MgO, gallium at the magnesium position neighboring an oxygen vacancy (Ga(Mg)–V(O)), charge -1, atom: Ga with 5 O at 2.31 to 2.49 Å and 8 Mg at 2.86 to 2.98 Å, part of the defect by PBEsol ΔSCF on r2SCAN geometries (remark: such values missed their lab check, which had only other elements) => Ga 2p BE shift referenced to the gallium-on-magnesium defect with charge +1 -2.89 eV
amorphous Ga-Zn oxide (Ga:Zn = 1:2), Ga atom (with a share of the trapped electrons; neighbours O at 1.83, 1.85 and 1.88 Å; nearest metal Zn at 2.70 Å; 1.62 Å from the defect) at an O vacancy (charge 0; the missing O was bonded to 1 Ga and 2 Zn; nearest metals Zn at 1.6 Å, Zn at 1.6 Å, Ga at 1.6 Å, Zn at 3.3 Å and Zn at 3.4 Å) by HSE06 ΔSCF on r2SCAN geometries (remark: not checked against measurements; a learned potential made the glass) => Ga 2p core-level shift (CLS) from the mean Ga binding energy in the pristine film -0.61 eV
a-InGaZnO4 obtained at a quenching rate of 3 K ps⁻¹, Ga atom (with a share of the trapped electrons; neighbours O at 1.88, 1.89 and 1.92 Å; nearest metal Ga at 2.60 Å; 1.68 Å from the defect) at an O vacancy with one H 3.7 Å away (charge -1; as H on metal; the missing O was bonded to 1 In, 1 Ga and 2 Zn; the metals nearest to the vacant site are Ga at 1.2 Å, Ga at 1.7 Å, Ga at 2.8 Å, Zn at 3.0 Å and In at 3.3 Å) by LAK ΔSCF on r2SCAN geometries (remark: not checked against measurements; a learned potential made the glass; it may ionize in a larger cell; metals trap two of the electrons, and in HSE06 such forms are almost never as stable as charge +1; without the cell's charged background, about 0.2 eV higher per unit of positive charge) => Ga 2p core-level shift (CLS) from the mean Ga binding energy in the pristine film -1.01 eV
a-GaZnO (Ga:Zn = 5:1), Ga atom (with a share of the trapped electrons; neighbours O at 1.84, 1.84 and 1.87 Å; nearest metal Ga at 2.40 Å; 1.68 Å from the defect) at an O vacancy (charge 0; the missing O was bonded to 2 Ga and 1 Zn; nearest metals Ga at 1.6 Å, Ga at 1.7 Å, Zn at 2.6 Å, Ga at 3.0 Å and Ga at 3.3 Å) by HSE06 ΔSCF on r2SCAN geometries (remark: not checked against measurements; a learned potential made the glass) => Ga 2p core-level shift (CLS) from the mean Ga binding energy in the pristine film -0.72 eV